- ordered Sc2Te0.5Se2.5 (C2, No. 5), [100] axis strained uniaxially by +2.4%: DFT-r2SCAN atomic volume 25.6 A^3/atom
- HfZr2VN4 (C2, No. 5), opposite spins on successive (110) layers: DFT-HSE06 atomic volume 11.3 A^3/atom
- Nb6MoMn (Pmmm, No. 47): MACE-MPA-0 (machine-learned potential) atomic volume 17.0 A^3/atom
- Cs2UI6 (P-3m1, No. 164): PET-OMat-S (machine-learned potential) atomic volume 51.4 A^3/atom